DFT results

Measurements on BaSnS2 (P21/c) find a band gap of 2.4 eV (monoclinic). DFT-HSE06 predicts that BaSnS2 [P2_1/c, No. 14] has a theoretical direct gap Eg^dir of 2.44 eV and a theoretical band gap with SOC of 2.31 eV.
DFT-r2SCAN predicts that NbV2 [P63/mmc] has a cell volume per atom of 15 Å3/atom.
DFT-PBEsol predicts that NaLa3I4 [P-3m1, No. 164] has a density of 6.28 g/cm3 and a DOS at EF of 0.43 per eV per atom.
DFT-HSE06 gives Na3TaTe4 [I-43m, No. 217] a theoretical direct gap Eg^dir of 1.41 eV.
DFT-r2SCAN gives TiMoB2O8 [I-4m2, No. 119] a density of 4.82 g/cm3, an energy relative to competing phases of 59 meV atom⁻¹ and a cohesive energy Ec of 6.31 eV per atom.
r2SCAN+D4 predicts that BiOBr2 [C2/m, No. 12] has a static dielectric constant of 37.
DFT-r2SCAN predicts that NaCdF3 [R3c, No. 161] has a ΔHf of -2.7 eV per atom.
DFT-HSE06 predicts that Sc2S3 [C2/m] (remark: without LO-TO splitting) has an ω_max(Γ) of 364 cm^-1.